Calculated properties

crystal; system; method; remark; bulk modulus (Voigt–Reuss–Hill average) [GPa]; G_H [GPa]
monoclinic (P21/c) Hf0.5Zr0.5O2 with La on 6.25% of the cation sites and F on 3.12% of the anion sites; stress-free, one quasi-random Hf15Zr15La2O62F2 cell; r²SCAN+rVV10; not checked against measurements; 159; 85
polar orthorhombic ZrO2 (space group Pca2_1) with 9.38% of the cations replaced by Al and 9.38% by V; fully relaxed, single Zr26Al3V3O64 SQS; r²SCAN+rVV10; "not checked against measurements; the polar phase is strongly distorted; uncertain, as one strain is very soft"; 165; 69
polar orthorhombic (Pca21) ZrO2 with Pb on 3.12% of the cation sites and compensating vacancies on 1.56% of the O sites; stress-free, one quasi-random Zr31PbO63 cell; DFT (LDA); not checked against measurements; 208; 103
monoclinic (P21/c) ZrO2 with Sc on 18.8% of the cation sites and compensating vacancies on 4.69% of the O sites; stress-free, one quasi-random Zr26Sc6O61 cell; r²SCAN+rVV10; not checked against measurements; 187; 86
P21/c monoclinic phase of Hf0.5Zr0.5O2 with Ga dopants at 12.5% of cation sites and charge-neutralizing O vacancies at 3.12% of sites; fully relaxed, single Hf14Zr14Ga4O62 SQS; r²SCAN+rVV10; not checked against measurements; 203; 89
polar Pca2₁ phase of Hf0.5Zr0.5O2 with 6.25 cat.% Sm and compensating vacancies on 1.56% of O sites; fully relaxed, single Hf15Zr15Sm2O63 SQS; DFT-HSE06; not checked against measurements; 203; 102
polar orthorhombic HfO2 (space group Pca2_1) with 12.5% of the cations replaced by In and 12.5% by Ta; fully relaxed, single Hf24In4Ta4O64 SQS; DFT-HSE06; not checked against measurements; 188; 106
P21/c-phase ZrO2 with 6.25% of cation sites Gd, 3.12% of cation sites Si and 1.56% of O sites vacant to compensate charge; fully relaxed, single Zr29Gd2SiO63 SQS; r²SCAN+rVV10; not checked against measurements; 194; 71
polar orthorhombic HfO2 (space group Pca2_1) with 6.25% of the cations replaced by Sc and 3.12% of the anions replaced by F; fully relaxed, single Hf30Sc2O62F2 SQS; DFT-HSE06; not checked against measurements; 215; 116
polar orthorhombic ZrO2 whose cation sites are 12.5% Y and 6.25% Ce, with 3.12% of the O sites vacant to compensate; fully relaxed, single Zr26Y4Ce2O62 SQS; DFT-r2SCAN; "not checked against measurements; the polar phase is strongly distorted"; 190; 84
polar Pca2₁ phase of Hf0.5Zr0.5O2 with 9.38 cat.% Mg and compensating vacancies on 4.69% of O sites; fully relaxed, single Zr15Hf14Mg3O61 SQS; DFT-r2SCAN; not checked against measurements; 189; 84
monoclinic HfO2 (space group P21/c) with zirconium at a cation fraction of 50% filling one adjacent cation plane after another, the planes being normal to the polar phase's a axis; Hf16Zr16O64 cell at its equilibrium lattice parameters; r²SCAN+rVV10; not checked against measurements; 180; 99
O-deficient orthorhombic Pca2_1 Hf0.75Zr0.25O2 with uncompensated vacancies on 6.25% of the O sites; fully relaxed, single Hf24Zr8O60 SQS; DFT-PBEsol; not checked against measurements; 202; 103
P21/c-phase ZrO2 with 12.5% of the cation sites taken by Ga and 6.25% of the anion sites taken by F; fully relaxed, single Zr28Ga4O60F4 SQS; r²SCAN+rVV10; not checked against measurements; 197; 81
tetragonal (P42/nmc) ZrO2 with Sm on 6.25% of the cation sites and compensating vacancies on 1.56% of the O sites; stress-free, one quasi-random Zr30Sm2O63 cell; r²SCAN+rVV10; not checked against measurements; 193; 75
polar orthorhombic ZrO2 (space group Pca2_1) with 12.5% of the cations replaced by Sc and 6.25% of the anions replaced by F; fully relaxed, single Zr28Sc4O60F4 SQS; DFT-r2SCAN; not checked against measurements; 198; 101
tetragonal P42/nmc HfO2 with Mn substituting 6.25% of the cation sites and charge-compensating vacancies on 3.12% of the O sites; fully relaxed, single Hf30Mn2O62 SQS; r²SCAN+rVV10; "not checked against measurements; the tetragonal cell is distorted, and is tetragonal only on average"; 209; 77
tetragonal (P42/nmc) Hf0.5Zr0.5O2 with Co on 9.38% of the cation sites and compensating vacancies on 4.69% of the O sites; stress-free, one quasi-random Zr15Hf14Co3O61 cell; r²SCAN+rVV10; "not checked against measurements; the tetragonal cell is distorted, and is tetragonal only on average"; 179; 71
polar orthorhombic (Pca21) ZrO2 with Al on 6.25% of the cation sites, Si on 3.12% of the cation sites and compensating vacancies on 1.56% of the O sites; stress-free, one quasi-random Zr29Al2SiO63 cell; DFT-PBEsol; "not checked against measurements; the polar phase is strongly distorted"; 193; 70
polar orthorhombic HfO2 (space group Pca2_1) with 3.12% of the cations replaced by Ca and 6.25% by Nb; fully relaxed, single Hf29Nb2CaO64 SQS; DFT-r2SCAN; not checked against measurements; 212; 113
polar orthorhombic ZrO2 whose cation sites are 3.12% Al and 3.12% Sc, with 1.56% of the O sites vacant to compensate; fully relaxed, single Zr30AlScO63 SQS; DFT-PBEsol; not checked against measurements; 196; 88
polar orthorhombic Hf0.5Zr0.5O2 (space group Pca2_1) with 12.5% of the cations replaced by V and 6.25% of the anions replaced by N; fully relaxed, single Hf14Zr14V4O60N4 SQS; DFT-r2SCAN; "not checked against measurements; the polar phase is strongly distorted; uncertain, as one strain is very soft"; 167; 76
polar Pca2₁ phase of Hf0.25Zr0.75O2 with 3.12 cat.% Sr and compensating vacancies on 1.56% of O sites; fully relaxed, single Zr24Hf7SrO63 SQS; DFT-HSE06; not checked against measurements; 201; 103
P21/c HfO2 containing clusters of neighboring substitutional Ce atoms at an overall cation fraction of 12.5%; Hf28Ce4O64 cell at its equilibrium lattice parameters; r²SCAN+rVV10; not checked against measurements; 159; 88